First-principles data

Crystal  System  Method  Remark  Quadrupole coupling C_Q of ⁶⁷Zn [MHz]  Field-gradient asymmetry η
a-InGaZnO4 (cooling rate 3 K/ps)  Zn atom (neighbours O at 1.90, 1.98 and 2.04 Å; H at 1.74 Å; nearest metal Ga at 2.85 Å; 1.74 Å from the defect) at an O vacancy holding one H (charge +1; as H on metal; the missing O was bonded to 2 In and 1 Zn; nearest metals Zn at 1.8 Å, In at 2.1 Å, In at 2.1 Å, Ga at 3.3 Å and Zn at 3.5 Å)  LAK on r2SCAN geometries  such values missed their lab check; a learned potential made the glass  24.9  0.61
non-crystalline In-Zn oxide of metal composition In:Zn = 1:1  Zn atom (with a share of the trapped electrons; neighbours O at 1.97, 2.03 and 2.11 Å; nearest metal In at 2.73 Å; 2.41 Å from the defect) at interstitial H (charge -1; as a hydroxyl; nearest metals Zn at 2.4 Å, Zn at 2.5 Å, In at 2.5 Å, In at 2.6 Å and In at 2.7 Å)  HSE06 on r2SCAN geometries  such values missed their lab check; a learned potential made the glass; it may ionize in a larger cell; metals trap two of the electrons, and in HSE06 such forms are almost never as stable as charge +1; includes a lasting rearrangement of the glass  11.1  0.67